First-principles data

HfSi3O8 (Immm, orthorhombic) by r²SCAN (remark: doubtful: the cell and its end members may not have kept one structure) → alloy formation enthalpy from the P42/mnm parent compounds SiO2 and HfO2 171.2 meV/atom